* C2H5* + O* → CH3CH* + OH* on Ir(100): rev-vdW-DF2 (remark: not checked against measurements) reaction energy (each species adsorbed separately) -0.52 eV
* α-AlF3(11-20), reaction AlBr2* + F* + HBr(g) → AlBr3* + HF(g) at a top Al atom (originally bonded to 5 F), 1.39 nm² cell: r2SCAN+rVV10 (remark: not checked against measurements; a state may be metastable) reaction energy of the ligand's uptake 0.65 eV